{"compound": "C4H7ONICl", "space_group": "P-1", "method": "r²SCAN+rVV10", "absolute value of the nuclear quadrupole coupling constant of nitrogen [MHz]": 3.91, "highest-frequency N NQR line [MHz]": 2.99, "iodine electric field gradient (Vzz) [×10²¹ V/m²]": 183, "electric field gradient asymmetry η at the iodine nucleus": 0.02, "absolute value of the nuclear quadrupole coupling constant of iodine [MHz]": 3044, "highest-frequency I NQR line [MHz]": 913}